Relaxed structures from a DFT study of Mn substituting for Ti at the coincidence interface of C54 TiSi2(001) with Ta-terminated WC-type TaN(0001)

They can include metastable forms and reference structures, such as a clean host or a free molecule. Learned potentials proposed many of the starting structures, and made any amorphous part.

A periodic cell (MnN57Si84Ta76Ti41, net moment 0.9 μB), relaxed in r2SCAN with the first 59 atoms held:
259
Lattice="11.873 4.1324 0 2.3153 12.3972 0 0.4343 0.3208 24.1686" pbc="T T T"
Si 9.677 5.184 0.043
Si 1.862 6.778 0.019
Si 11.534 9.243 0.044
Si 6.886 9.517 0.03
Si 9.254 13.651 0
Si 4.654 2.365 0.056
Si 4.646 5.151 0.074
Si 6.914 6.719 0.055
Si 11.966 6.687 0.053
Ti 7.105 4.066 0.214
Ti 4.449 7.797 0.209
Si 2.211 9.549 0.192
Ti 6.93 12.13 0.25
Si 11.642 14.684 0.176
Ti 2.358 3.856 0.275
Ti 9.185 8.05 0.252
Ti 11.47 12.011 0.262
Ti 2.332 12.211 0.251
Si 2.337 1.17 0.476
Si 9.191 10.695 0.472
N 4.454 2.196 20.539
N 1.575 2.393 20.547
N 8.96 4.377 20.502
N 6.085 4.59 20.497
N 3.201 4.788 20.518
N 10.556 6.762 20.51
N 7.686 6.989 20.485
N 4.837 7.207 20.481
N 1.982 7.398 20.511
N 12.201 9.172 20.499
N 9.325 9.377 20.541
N 6.466 9.595 20.469
N 3.54 9.807 20.475
N 8.063 11.978 20.526
N 5.159 12.203 20.525
N 12.563 14.166 20.527
N 9.671 14.342 20.477
N 14.159 16.542 20.509
N 10.945 11.767 20.552
Ta 7.452 3.585 21.884
Ta 4.952 8.907 21.865
Ta 6.556 11.261 21.943
Ta 8.157 13.649 21.947
Ta 4.6 3.892 22.011
Ta 1.677 4.059 21.974
Ta 11.893 5.793 21.985
Ta 8.993 6.063 21.969
Ta 6.201 6.26 21.992
Ta 3.402 6.442 21.974
Ta 10.73 8.451 21.969
Ta 7.803 8.623 21.984
Ta 2.095 9.028 22.011
Ta 12.369 10.837 21.98
Ta 3.634 11.432 21.972
Ta 11.091 13.462 21.982
Ta 12.641 15.888 22.016
Ta 2.965 1.464 22.104
Ta 9.436 11.041 22.095
Si 5.025 10.939 24.163
Ti 3.357 5.925 2.226
Ti 8.181 5.933 2.211
Si 8.249 3.188 2.308
Si 5.748 4.525 2.292
Si 10.535 4.513 2.314
Si 0.972 4.555 2.296
Si 5.792 7.329 2.289
Si 10.566 7.306 2.275
Si 3.29 8.664 2.308
Ti 5.722 10.055 2.285
Si 12.858 11.481 2.326
Ti 8.13 14.204 2.313
Ti 1.025 1.825 2.401
Si 3.486 3.161 2.389
Si 8.052 8.703 2.36
Ti 10.511 10.035 2.396
Si 3.425 11.456 2.384
Si 8.1 11.477 2.423
Si 5.761 12.794 2.429
Si 10.432 12.803 2.408
Ti 12.866 14.197 2.377
Si 8.118 4.555 4.433
Ti 5.767 5.925 4.449
Si 3.417 7.301 4.441
Si 8.192 7.297 4.421
Si 5.702 8.649 4.425
Si 1.007 0.401 4.492
Ti 3.416 1.804 4.529
Si 1.07 3.225 4.508
Si 5.834 3.21 4.48
Si 3.354 4.556 4.465
Ti 10.544 5.92 4.454
Si 10.479 8.63 4.49
Ti 3.358 10.047 4.48
Ti 8.117 10.052 4.496
Ti 12.88 10.059 4.468
Si 5.764 11.416 4.478
Si 10.518 11.449 4.5
Si 8.083 12.836 4.509
Si 12.839 12.804 4.491
Ti 10.484 14.228 4.492
Si 12.889 15.592 4.494
Ti 6.943 7.979 6.546
Si 2.154 2.482 6.647
Si 6.929 2.492 6.643
Ti 4.578 3.859 6.628
Ti 9.344 3.863 6.612
Si 2.235 5.245 6.644
Si 6.997 5.236 6.609
Si 11.774 5.276 6.636
Si 4.52 6.574 6.601
Si 9.291 6.562 6.566
Ti 2.196 7.99 6.611
Ti 11.693 7.98 6.641
Si 4.588 9.342 6.56
Si 9.354 9.382 6.591
Si 11.669 10.733 6.604
Si 2.148 10.76 6.632
Si 6.917 10.77 6.588
Ti 4.568 12.141 6.58
Ti 9.314 12.153 6.614
Si 6.977 13.538 6.641
Si 11.72 13.528 6.591
Si 6.938 9.388 8.641
Si 4.655 10.689 8.618
Si 2.314 1.093 8.72
Si 6.886 6.628 8.689
Ti 9.348 7.949 8.677
Si 2.239 9.388 8.708
Si 9.261 10.727 8.688
Ti 11.699 12.138 8.714
Si 11.671 14.849 8.75
Mn 13.998 16.312 8.663
Si 4.572 2.47 8.801
Ti 7.014 3.869 8.85
Si 9.412 5.222 8.783
Si 4.629 5.267 8.77
Si 2.118 6.599 8.777
Si 11.672 6.623 8.803
Ti 4.551 7.988 8.764
Si 11.693 9.416 8.763
Ti 6.955 12.133 8.783
Si 9.387 13.523 8.782
Ti 2.174 3.856 8.868
Si 3.428 11.485 10.501
Si 8.026 8.621 10.593
Ti 1.169 1.773 10.813
Ti 8.034 5.962 10.799
Ti 10.302 9.935 10.821
Ti 5.74 10.062 10.803
Ti 13.019 14.284 10.811
Ti 3.327 5.765 10.865
Si 12.933 11.64 10.905
Si 10.451 12.603 10.904
Ti 8.222 14.373 10.868
Si 3.435 3.105 11.009
Si 8.485 3.112 11.021
Si 5.76 4.632 11.013
Si 10.719 4.662 10.996
Si 10.34 7.188 11.031
Si 5.745 7.45 11.009
Si 5.75 12.677 11.018
Si 3.424 8.617 11.055
Si 12.586 8.862 11.065
Si 8.065 11.526 11.069
Ta 7.82 8.655 13.136
Ta 3.651 11.473 13.098
Ta 2.981 1.499 13.232
Ta 4.587 3.868 13.247
Ta 6.181 6.229 13.238
Ta 12.347 10.766 13.236
Ta 11.025 13.498 13.222
Ta 12.596 15.802 13.241
Ta 7.381 3.677 13.266
Ta 1.784 4.044 13.277
Ta 11.936 5.8 13.274
Ta 9.112 6.067 13.268
Ta 10.754 8.442 13.263
Ta 4.933 8.866 13.277
Ta 2.018 9.035 13.26
Ta 9.476 11.075 13.26
Ta 6.533 11.26 13.287
Ta 3.322 6.505 13.375
Ta 8.151 13.594 13.359
N 4.468 2.196 14.747
N 1.583 2.394 14.731
N 8.943 4.371 14.721
N 6.067 4.597 14.747
N 10.585 6.78 14.743
N 7.707 6.989 14.687
N 12.238 9.136 14.738
N 9.329 9.379 14.686
N 6.443 9.59 14.701
N 3.542 9.816 14.697
N 10.948 11.772 14.715
N 5.148 12.203 14.696
N 12.545 14.152 14.721
N 9.66 14.381 14.736
N 14.148 16.53 14.685
N 3.217 4.809 14.765
N 4.841 7.2 14.756
N 1.922 7.412 14.765
N 8.054 11.954 14.763
Ta 7.826 8.65 16.136
Ta 3.664 11.474 16.133
Ta 2.965 1.462 16.17
Ta 7.466 3.645 16.165
Ta 4.583 3.857 16.182
Ta 1.709 4.07 16.181
Ta 11.96 5.815 16.165
Ta 9.082 6.042 16.159
Ta 6.208 6.262 16.163
Ta 3.324 6.472 16.193
Ta 10.704 8.43 16.166
Ta 4.94 8.87 16.155
Ta 2.054 9.085 16.166
Ta 12.316 10.821 16.173
Ta 9.438 11.033 16.171
Ta 6.55 11.254 16.164
Ta 11.048 13.428 16.164
Ta 8.165 13.643 16.187
Ta 12.657 15.824 16.156
N 4.462 2.189 17.633
N 1.587 2.403 17.63
N 8.967 4.37 17.61
N 6.085 4.586 17.617
N 3.205 4.798 17.633
N 10.581 6.762 17.617
N 7.705 6.986 17.607
N 4.827 7.199 17.614
N 1.941 7.415 17.627
N 12.201 9.153 17.625
N 9.321 9.374 17.616
N 6.444 9.591 17.602
N 3.553 9.814 17.602
N 10.936 11.761 17.624
N 8.056 11.975 17.625
N 5.163 12.2 17.614
N 12.548 14.157 17.617
N 9.669 14.368 17.62
N 14.159 16.546 17.609
Ta 4.942 8.869 19.042
Ta 2.963 1.465 19.096
Ta 7.467 3.64 19.055
Ta 4.583 3.855 19.081
Ta 1.703 4.073 19.083
Ta 11.955 5.817 19.076
Ta 9.081 6.038 19.064
Ta 6.202 6.254 19.059
Ta 3.327 6.466 19.075
Ta 10.698 8.433 19.074
Ta 7.825 8.654 19.056
Ta 2.058 9.083 19.07
Ta 12.32 10.821 19.079
Ta 9.442 11.038 19.094
Ta 6.555 11.26 19.064
Ta 3.668 11.477 19.059
Ta 11.054 13.424 19.074
Ta 8.167 13.642 19.075
Ta 12.662 15.821 19.07

A slab (MnN57Si84Ta76Ti41, net moment 1.5 μB), relaxed in r2SCAN with the first 59 atoms held:
259
Lattice="11.873 4.1324 0 2.3153 12.3972 0 0 0 34.83" pbc="T T F"
N 11.844 4.145 13.745
N 8.96 4.377 13.738
N 6.085 4.59 13.733
N 10.556 6.762 13.746
N 7.686 6.989 13.722
N 4.837 7.207 13.717
N 1.982 7.398 13.747
N 12.201 9.172 13.735
N 6.466 9.595 13.705
N 3.54 9.807 13.711
N 9.671 14.342 13.713
N 4.454 2.196 13.775
N 1.575 2.393 13.783
N 3.201 4.788 13.755
N 9.325 9.377 13.777
N 10.945 11.767 13.788
N 8.063 11.978 13.762
N 5.159 12.203 13.761
N 12.563 14.166 13.763
Ta 7.452 3.585 15.12
Ta 4.952 8.907 15.101
Ta 4.6 3.892 15.247
Ta 1.677 4.059 15.21
Ta 11.893 5.793 15.221
Ta 8.993 6.063 15.205
Ta 6.201 6.26 15.228
Ta 3.402 6.442 15.21
Ta 10.73 8.451 15.205
Ta 7.803 8.623 15.22
Ta 2.095 9.028 15.248
Ta 12.369 10.837 15.216
Ta 6.556 11.261 15.179
Ta 3.634 11.432 15.209
Ta 11.091 13.462 15.218
Ta 8.157 13.649 15.183
Ta 2.965 1.464 15.34
Ta 9.436 11.041 15.331
Ta 12.641 15.888 15.252
Si 10.111 5.504 17.448
Si 2.297 7.098 17.423
Si 11.968 9.564 17.449
Si 7.32 9.838 17.435
Si 5.025 10.939 17.399
Si 9.688 13.972 17.405
Si 5.088 2.686 17.46
Si 5.08 5.472 17.479
Si 7.348 7.04 17.46
Si 12.4 7.008 17.458
Ti 7.539 4.386 17.619
Ti 4.884 8.118 17.614
Si 2.646 9.87 17.597
Si 12.076 15.005 17.581
Ti 2.792 4.176 17.679
Ti 9.619 8.371 17.657
Ti 11.904 12.332 17.666
Ti 2.766 12.532 17.655
Ti 7.364 12.45 17.655
Si 2.771 1.491 17.88
Si 9.625 11.016 17.877
Ta 2.973 1.469 6.51
Ta 7.47 3.642 6.503
Ta 4.588 3.86 6.506
Ta 1.707 4.078 6.509
Ta 11.966 5.819 6.509
Ta 9.086 6.036 6.503
Ta 6.204 6.253 6.5
Ta 3.323 6.47 6.504
Ta 10.701 8.429 6.508
Ta 7.821 8.647 6.503
Ta 4.939 8.864 6.5
Ta 2.058 9.081 6.504
Ta 12.316 10.82 6.508
Ta 9.436 11.039 6.509
Ta 6.555 11.258 6.505
Ta 3.674 11.475 6.505
Ta 11.05 13.43 6.507
Ta 8.169 13.648 6.508
Ta 12.666 15.823 6.505
N 4.471 2.192 7.983
N 1.591 2.411 7.985
N 11.849 4.152 7.981
N 8.969 4.368 7.977
N 6.087 4.585 7.976
N 3.206 4.802 7.981
N 10.585 6.762 7.981
N 7.704 6.979 7.975
N 4.822 7.195 7.973
N 1.942 7.413 7.979
N 12.2 9.153 7.983
N 9.32 9.373 7.98
N 6.439 9.59 7.975
N 3.556 9.807 7.976
N 10.935 11.763 7.983
N 8.055 11.981 7.981
N 5.172 12.2 7.981
N 12.549 14.155 7.979
N 9.668 14.371 7.98
Ta 2.971 1.469 9.411
Ta 7.468 3.642 9.397
Ta 4.586 3.859 9.404
Ta 1.707 4.077 9.408
Ta 11.964 5.819 9.407
Ta 9.084 6.036 9.399
Ta 6.204 6.253 9.394
Ta 3.322 6.469 9.399
Ta 10.7 8.429 9.405
Ta 7.821 8.647 9.398
Ta 4.939 8.864 9.391
Ta 2.058 9.08 9.4
Ta 12.316 10.82 9.406
Ta 9.436 11.039 9.409
Ta 6.554 11.258 9.401
Ta 3.672 11.475 9.401
Ta 11.05 13.429 9.404
Ta 8.168 13.647 9.404
Ta 12.665 15.823 9.402
N 4.823 7.195 10.845
N 6.442 9.592 10.846
N 3.554 9.808 10.849
N 4.466 2.191 10.867
N 1.59 2.409 10.869
N 11.846 4.152 10.86
N 8.968 4.368 10.852
N 6.084 4.584 10.852
N 3.205 4.799 10.859
N 10.582 6.762 10.859
N 7.703 6.98 10.851
N 1.944 7.412 10.858
N 12.2 9.154 10.862
N 9.322 9.376 10.861
N 10.935 11.762 10.864
N 8.057 11.98 10.861
N 5.171 12.204 10.863
N 12.551 14.155 10.859
N 9.668 14.368 10.854
Ta 2.965 1.468 12.334
Ta 7.467 3.639 12.291
Ta 4.583 3.855 12.313
Ta 1.704 4.075 12.317
Ta 11.957 5.819 12.316
Ta 9.082 6.037 12.303
Ta 6.201 6.252 12.294
Ta 3.327 6.465 12.303
Ta 10.699 8.433 12.312
Ta 7.825 8.654 12.299
Ta 4.942 8.866 12.28
Ta 2.059 9.081 12.307
Ta 12.321 10.821 12.314
Ta 9.443 11.039 12.332
Ta 6.557 11.261 12.303
Ta 3.67 11.477 12.304
Ta 11.054 13.424 12.311
Ta 8.168 13.643 12.307
Ta 12.662 15.821 12.311
Ti 3.789 6.245 19.622
Ti 8.614 6.252 19.619
Si 8.687 3.512 19.711
Si 6.181 4.843 19.69
Si 10.97 4.839 19.724
Si 1.402 4.873 19.7
Si 6.226 7.649 19.688
Si 11.001 7.624 19.684
Si 3.725 8.985 19.703
Ti 6.154 10.377 19.686
Si 13.291 11.8 19.727
Ti 8.566 14.522 19.715
Ti 1.461 2.148 19.805
Si 3.92 3.481 19.784
Si 8.488 9.022 19.768
Ti 10.941 10.353 19.802
Si 3.854 11.784 19.788
Si 8.53 11.794 19.828
Si 6.197 13.113 19.828
Si 10.866 13.122 19.809
Ti 13.301 14.519 19.779
Si 8.548 4.875 21.842
Ti 6.206 6.244 21.837
Si 3.844 7.622 21.827
Si 8.623 7.62 21.833
Si 6.136 8.971 21.823
Si 1.439 0.728 21.895
Ti 3.844 2.129 21.918
Si 1.506 3.545 21.914
Si 6.273 3.531 21.874
Si 3.784 4.875 21.855
Ti 1.438 6.249 21.872
Ti 10.97 6.25 21.872
Si 10.905 8.952 21.904
Ti 3.781 10.365 21.869
Ti 8.557 10.367 21.904
Si 6.187 11.739 21.876
Si 10.948 11.773 21.901
Si 13.266 13.123 21.885
Si 8.519 13.152 21.907
Ti 10.914 14.544 21.892
Si 13.316 15.912 21.895
Si 4.966 6.907 23.947
Ti 7.371 8.297 23.948
Si 5.032 9.691 23.939
Si 0.308 1.432 24.025
Si 7.371 2.804 24.045
Ti 5.016 4.186 24.007
Ti 9.771 4.197 24.008
Si 2.662 5.564 24.037
Si 7.43 5.577 24.009
Si 9.726 6.937 24.007
Ti 2.626 8.304 23.992
Ti 12.132 8.308 24.038
Si 9.791 9.693 24.038
Si 12.092 11.049 23.994
Si 2.577 11.071 24.023
Si 7.333 11.074 23.971
Ti 4.99 12.466 23.983
Ti 9.738 12.455 24.021
Si 12.141 13.844 23.988
Si 7.39 13.856 24.003
Si 2.599 2.795 24.051
Si 7.413 9.712 26.037
Si 4.944 11.036 26.041
Si 5.046 2.78 26.147
Si 4.997 5.601 26.123
Si 9.765 5.581 26.14
Si 7.306 6.969 26.131
Ti 4.982 8.314 26.062
Si 2.675 9.682 26.145
Ti 7.373 12.446 26.098
Ti 12.113 12.45 26.105
Si 12.122 15.182 26.133
Si 2.734 1.396 26.165
Ti 2.635 4.178 26.245
Ti 7.403 4.199 26.23
Si 2.56 6.949 26.163
Si 12.156 6.913 26.162
Ti 9.738 8.307 26.222
Si 12.1 9.724 26.15
Si 9.674 11.074 26.168
Ti 2.619 12.449 26.22
Si 9.794 13.822 26.185
Mn 6.176 10.373 27.845
Ti 8.506 6.341 28.233
Ti 1.529 2.02 28.257
Si 8.767 3.328 28.278
Si 4.041 3.412 28.277
Si 1.26 5.033 28.287
Si 6.005 4.99 28.256
Si 10.741 4.959 28.285
Ti 3.802 6.36 28.271
Si 11.158 7.524 28.299
Si 6.16 7.887 28.336
Si 4.023 9.116 28.324
Si 8.285 9.118 28.27
Ti 10.809 10.374 28.282
Si 4.065 11.626 28.275
Si 13.21 11.815 28.332
Si 11.044 13.087 28.346
Ti 8.545 14.401 28.287
Ti 13.423 14.535 28.261
Si 8.322 11.626 28.356
Si 6.185 12.853 28.366

A slab (MnN57Si84Ta76Ti41, net moment 1.4 μB), relaxed in r2SCAN with the first 59 atoms held:
259
Lattice="11.873 4.1324 0 2.3153 12.3972 0 0 0 34.83" pbc="T T F"
N 11.844 4.145 13.745
N 8.96 4.377 13.738
N 6.085 4.59 13.733
N 10.556 6.762 13.746
N 7.686 6.989 13.722
N 4.837 7.207 13.717
N 1.982 7.398 13.747
N 12.201 9.172 13.735
N 6.466 9.595 13.705
N 3.54 9.807 13.711
N 9.671 14.342 13.713
N 4.454 2.196 13.775
N 1.575 2.393 13.783
N 3.201 4.788 13.755
N 9.325 9.377 13.777
N 10.945 11.767 13.788
N 8.063 11.978 13.762
N 5.159 12.203 13.761
N 12.563 14.166 13.763
Ta 7.452 3.585 15.12
Ta 4.952 8.907 15.101
Ta 4.6 3.892 15.247
Ta 1.677 4.059 15.21
Ta 11.893 5.793 15.221
Ta 8.993 6.063 15.205
Ta 6.201 6.26 15.228
Ta 3.402 6.442 15.21
Ta 10.73 8.451 15.205
Ta 7.803 8.623 15.22
Ta 2.095 9.028 15.248
Ta 12.369 10.837 15.216
Ta 6.556 11.261 15.179
Ta 3.634 11.432 15.209
Ta 11.091 13.462 15.218
Ta 8.157 13.649 15.183
Ta 2.965 1.464 15.34
Ta 9.436 11.041 15.331
Ta 12.641 15.888 15.252
Si 10.111 5.504 17.448
Si 2.297 7.098 17.423
Si 11.968 9.564 17.449
Si 7.32 9.838 17.435
Si 5.025 10.939 17.399
Si 9.688 13.972 17.405
Si 5.088 2.686 17.46
Si 5.08 5.472 17.479
Si 7.348 7.04 17.46
Si 12.4 7.008 17.458
Ti 7.539 4.386 17.619
Ti 4.884 8.118 17.614
Si 2.646 9.87 17.597
Si 12.076 15.005 17.581
Ti 2.792 4.176 17.679
Ti 9.619 8.371 17.657
Ti 11.904 12.332 17.666
Ti 2.766 12.532 17.655
Ti 7.364 12.45 17.655
Si 2.771 1.491 17.88
Si 9.625 11.016 17.877
Ta 2.973 1.469 6.51
Ta 7.47 3.642 6.503
Ta 4.588 3.86 6.506
Ta 1.707 4.078 6.509
Ta 11.966 5.819 6.509
Ta 9.086 6.036 6.503
Ta 6.204 6.253 6.5
Ta 3.323 6.47 6.504
Ta 10.701 8.429 6.508
Ta 7.821 8.647 6.503
Ta 4.939 8.864 6.5
Ta 2.058 9.081 6.504
Ta 12.316 10.82 6.508
Ta 9.436 11.039 6.509
Ta 6.555 11.258 6.505
Ta 3.674 11.475 6.505
Ta 11.05 13.43 6.507
Ta 8.169 13.648 6.508
Ta 12.666 15.823 6.505
N 4.471 2.192 7.983
N 1.591 2.411 7.985
N 11.849 4.152 7.981
N 8.969 4.368 7.977
N 6.086 4.585 7.976
N 3.206 4.802 7.981
N 10.585 6.762 7.981
N 7.704 6.979 7.975
N 4.822 7.195 7.973
N 1.941 7.413 7.979
N 12.2 9.153 7.983
N 9.32 9.373 7.98
N 6.439 9.59 7.975
N 3.556 9.807 7.976
N 10.934 11.763 7.983
N 8.055 11.981 7.981
N 5.172 12.2 7.981
N 12.549 14.155 7.979
N 9.668 14.371 7.98
Ta 2.971 1.469 9.411
Ta 7.468 3.642 9.397
Ta 4.586 3.859 9.404
Ta 1.707 4.077 9.408
Ta 11.964 5.819 9.407
Ta 9.084 6.036 9.399
Ta 6.204 6.253 9.394
Ta 3.322 6.469 9.399
Ta 10.7 8.429 9.405
Ta 7.821 8.647 9.398
Ta 4.939 8.864 9.391
Ta 2.058 9.08 9.4
Ta 12.316 10.82 9.406
Ta 9.436 11.039 9.409
Ta 6.554 11.258 9.401
Ta 3.672 11.475 9.401
Ta 11.05 13.429 9.404
Ta 8.168 13.647 9.404
Ta 12.665 15.823 9.402
N 4.823 7.195 10.845
N 6.442 9.592 10.846
N 3.554 9.808 10.849
N 4.466 2.191 10.867
N 1.59 2.409 10.869
N 11.846 4.152 10.86
N 8.968 4.368 10.852
N 6.084 4.584 10.852
N 3.205 4.799 10.859
N 10.582 6.762 10.859
N 7.703 6.98 10.851
N 1.944 7.412 10.858
N 12.2 9.154 10.862
N 9.322 9.376 10.861
N 10.935 11.761 10.864
N 8.057 11.98 10.861
N 5.171 12.204 10.863
N 12.551 14.155 10.859
N 9.668 14.368 10.854
Ta 2.965 1.468 12.334
Ta 7.467 3.639 12.29
Ta 4.583 3.855 12.313
Ta 1.704 4.075 12.317
Ta 11.957 5.819 12.316
Ta 9.082 6.037 12.303
Ta 6.2 6.252 12.294
Ta 3.327 6.465 12.303
Ta 10.699 8.433 12.312
Ta 7.825 8.654 12.299
Ta 4.942 8.866 12.28
Ta 2.059 9.081 12.307
Ta 12.321 10.821 12.314
Ta 9.443 11.039 12.332
Ta 6.557 11.261 12.303
Ta 3.67 11.477 12.304
Ta 11.054 13.424 12.311
Ta 8.168 13.643 12.307
Ta 12.662 15.821 12.311
Ti 3.79 6.249 19.606
Ti 8.612 6.255 19.619
Si 8.684 3.51 19.712
Si 6.185 4.841 19.683
Si 10.967 4.836 19.723
Si 1.405 4.873 19.69
Si 10.996 7.623 19.678
Si 6.228 7.659 19.689
Si 3.729 8.995 19.701
Ti 6.156 10.381 19.699
Si 13.295 11.81 19.72
Ti 8.563 14.514 19.713
Ti 1.456 2.14 19.804
Si 3.913 3.467 19.772
Si 8.494 9.03 19.775
Ti 10.949 10.359 19.8
Si 3.856 11.781 19.797
Si 8.536 11.795 19.835
Si 6.187 13.1 19.835
Si 10.863 13.124 19.812
Ti 13.299 14.522 19.778
Si 3.797 4.881 21.81
Si 8.558 4.874 21.835
Ti 6.209 6.243 21.823
Si 3.838 7.622 21.8
Si 8.611 7.625 21.835
Si 6.132 8.973 21.847
Si 1.447 0.72 21.911
Ti 3.862 2.121 21.916
Si 1.498 3.545 21.891
Si 6.283 3.523 21.856
Ti 10.978 6.247 21.863
Ti 1.419 6.259 21.852
Si 10.899 8.957 21.892
Ti 3.785 10.364 21.881
Ti 8.537 10.379 21.921
Si 6.202 11.745 21.92
Si 10.941 11.779 21.908
Si 8.511 13.149 21.925
Si 13.254 13.13 21.882
Ti 10.921 14.541 21.899
Si 13.325 15.911 21.901
Ti 5.005 4.17 23.949
Si 2.668 5.561 23.932
Si 4.975 6.936 23.916
Si 0.3 1.436 24.049
Si 2.595 2.781 23.988
Si 7.363 2.811 24.019
Ti 9.769 4.182 24.008
Si 7.421 5.568 23.997
Si 9.729 6.918 23.971
Ti 2.639 8.327 23.954
Ti 7.386 8.32 23.981
Ti 12.133 8.311 24.018
Si 5.038 9.721 23.968
Si 9.797 9.71 23.998
Si 2.568 11.062 24.034
Si 12.097 11.068 24.03
Ti 4.98 12.451 24.036
Ti 9.738 12.459 24.036
Si 12.143 13.825 24.022
Si 7.34 11.068 24.071
Si 7.388 13.84 24.06
Si 5.059 5.593 26.016
Si 2.584 6.914 26.025
Ti 2.626 4.192 26.08
Si 9.749 5.586 26.128
Si 7.318 6.947 26.132
Ti 5.011 8.308 26.06
Ti 9.759 8.31 26.102
Si 2.684 9.657 26.14
Si 5.01 11.03 26.143
Si 12.108 15.189 26.143
Si 2.639 1.471 26.155
Si 4.95 2.849 26.151
Ti 7.382 4.188 26.209
Si 12.08 6.945 26.184
Si 7.44 9.675 26.17
Si 12.191 9.69 26.162
Si 9.765 11.04 26.152
Ti 2.597 12.436 26.24
Ti 12.133 12.456 26.22
Si 9.72 13.855 26.158
Ti 7.361 12.459 26.259
Mn 3.825 6.255 27.828
Ti 6.149 2.218 28.245
Ti 13.356 14.42 28.237
Ti 1.45 2.24 28.292
Si 8.803 3.413 28.287
Si 1.677 5.003 28.342
Si 5.931 5.006 28.254
Si 10.778 5.048 28.273
Ti 8.443 6.237 28.253
Si 1.72 7.508 28.262
Si 5.972 7.51 28.321
Si 10.829 7.682 28.348
Si 3.841 8.744 28.335
Si 8.673 8.953 28.333
Ti 6.203 10.263 28.279
Ti 11.066 10.393 28.278
Si 3.982 11.612 28.273
Si 8.746 11.607 28.291
Si 5.935 13.208 28.285
Si 10.713 13.245 28.298
Si 3.814 3.777 28.351
